Calculated properties

- a-In–Ga–Zn–O with cation ratio In:Ga:Zn = 2:1:2, Zn atom (bonded to 4 O at 1.91 to 2.10 Å), defect-free, quenched sample 3: HSE06 on r2SCAN geometries (remark: such values missed their lab check; a learned potential made the glass) quadrupole coupling C_Q of ⁶⁷Zn 25.3 MHz
- 2H-MoSe2, H interstitial (H_i): r2SCAN+rVV10 Bader charge of the H atom (defect charge +1) -0.35 e, Bader charge of the H atom (defect charge 0) -0.31 e, Bader charge of the H atom (defect charge -1) -0.30 e
- F-43m SiGe containing 8.7×10²⁰ cm⁻³ of Ga_Si defects (3.7% of Si sites), ordered alloy, periodic array of neutral dopants, at the undoped r2SCAN lattice, no spin-orbit coupling: LAK on r2SCAN geometries (remark: not checked against measurements) shift of the valence band edge on doping (aligned at the host's cores) 0.163 eV, spectral weight kept by the valence band edge 92 %, share of the valence band edge on Ga 5.6 %, shift of the conduction band edge on doping (aligned at the host's cores) 0.068 eV, spectral weight kept by the conduction band edge 98 %, share of the conduction band edge on Ga 1.2 %
- lanthanum-doped wurtzite GaN (33.3% of cation sites), (0001) film at -1% biaxial strain, one quasi-random Ga32La16N48 cell: LDA (remark: the same calculation in r2SCAN+rVV10 missed its lab check) optical permittivity perpendicular to c 7.53, optical permittivity along c 7.56
- ferroelectric TaLiO3 (space group R3c), H interstitial (H_i): DD-RSH-CAM (remark: a lower state may be missing; this method missed its lab check) transition level above valence band (+1/-1) 5.56 eV, transition level below conduction band (+1/-1) 1.06 eV
- gas-phase reaction CH2CHCHCCH2 → CH2CHCCCH2 + H: a collision-limit estimate on ωB97M-V//PBE0-D3(BJ) with Lindemann falloff (remark: not checked against measurements) log10 of an upper bound on the rate constant in s⁻¹ (300 °C, in 100 Pa of N2) -15.9
- the product complex of the gas-phase protolysis Mo(CH2CHCH2)Cp(CO)2 + HCl → Mo(CH2CHCH2)Cl(CO)2 + CpH, singlet: r2SCAN-D4//ωB97X-D3(BJ) (remark: not checked against measurements) enthalpy at 298 K relative to the separated reactants 24.4 kJ/mol
- 4H-SiC, vacancy–N complex (V_C–N_C), 4H polytype, charge 0, spin 1/2, on the hexagonal site of C and the quasi-cubic site of C, about Cs symmetry, nucleus: N with 3 Si at 1.79 to 1.80 Å, part of the defect, 3.62 Å from the atom with the most spin: HSE net p spin on the atom (in its PAW sphere) -0.004 electrons
- the reaction Cu(acac)2* → Cu(acac)* + acac* on Al-terminated θ-CuAl2(001) precovered with 2.7 C2H5 per nm², 1.83 nm² cell, acac: acetylacetonate: r2SCAN+rVV10//rev-vdW-DF2 (remark: the same calculation in rev-vdW-DF2 missed its lab check on clean surfaces' barriers; the saddle has no imaginary mode on a rigid slab; the surface itself rearranges; the clean surface's value is doubtful; it binds differently on the clean surface) energy of the transition state less that on the clean surface, both relative to the gas 0.04 eV
- NH2/NH3-terminated AlN(0001) (3:1 ratio, all surface Al atoms capped), band of the Al-N stretch of NH2 bonded to Al (mixed with the motion of the slab's own bonds; the higher in wavenumber of 2 such; one mode per cell), 1.0 nm² cell: r2SCAN+rVV10 (remark: the slab has an unscreened polarization field; less sure, as it couples to atoms that were held) share of the named motion in the band 49 %
- otherwise H-covered Si(001)-2×1, reaction Si2H6(g) → SiH3* + SiH3* (dissociative adsorption; SiH3 goes to the Ge atom and SiH3 to the Si atom) at neighbouring atoms of two dimers in one row (bare Si and bare Ge), 2.36 nm² cell: transition-state theory on rev-vdW-DF2//r2SCAN+rVV10 (remark: r2SCAN+rVV10 missed its lab check on barriers) log10 of the rate constant of crossing the barrier in s⁻¹ (from the adsorbed state, 800 °C) 10.2, log10 of the rate constant of crossing the barrier in s⁻¹ (from the adsorbed state, 1000 °C) 10.5
- Zr(0001) substrate with a pseudomorphic W coating: r2SCAN+rVV10 lower principal misfit strain (positive if stretched) (against its own bcc (110)) 2.3 %, higher principal misfit strain (positive if stretched) (against its own bcc (110)) 25.3 %, biaxial misfit strain (positive if stretched) (against fcc (111) at the same volume per atom) 14.8 %
- TiN(111), with a full layer of O in the places of the next N, and H on one O in three, reaction O-H* + MoCl5 → O-MoCl4* + HCl at a full inhibitor layer of trimethoxy(propyl)silane (bound by Si(nPr)(OMe)3 + H* → SiC5H13O2* + CH4O; 1.8 per nm²), less one molecule per cell,, 1.62 nm² cell, gas at 10 Pa: transition-state theory on rev-vdW-DF2//r2SCAN+rVV10 (remark: not checked against measurements; each molecule is taken to wait as the bound ion; with estimated vibrations) log10 of the reverse rate constant in s⁻¹ (400 °C) 12.6, Arrhenius activation energy of desorption of the gaseous product (400 °C) 0.58 eV, log10 of the rate constant of desorption of the gaseous product in s⁻¹ (400 °C) 10.3, log10 of the reaction probability per collision (400 °C) 0.0
- bare Mo(110), octylphosphonic acid adsorbed, 1.54 nm² cell, gas at 10 Pa: transition-state theory on optB88-vdW//r2SCAN+rVV10 (remark: not checked against measurements; crowded by its periodic images) log10 of the equilibrium fractional coverage by the intact molecule, ignoring reactions (250 °C) 0.0
- gaseous ZrH2Cl⁺, singlet, cation of: chlorodihydridozirconium: ωB97X-D3(BJ) Hirshfeld charge on the Zr atom 1.18 e, Hirshfeld charge on each H atom -0.10 e, Hirshfeld charge on the Cl atom 0.02 e
- scission of SiCl2N(CH3)2* into SiClN(CH3)2* and Cl* on the (100) face of the δ phase of Ni2Si terminated by Ni (axes b < a < c): harmonic transition-state theory on rev-vdW-DF2 (remark: this method missed its lab check on barriers) log10 of the forward rate constant in s⁻¹ (200 °C) 10.5, log10 of the forward rate constant in s⁻¹ (300 °C) 10.8, log10 of the forward rate constant in s⁻¹ (400 °C) 11.1, log10 of the backward rate constant in s⁻¹ (300 °C, per site at unit coverages) 9.0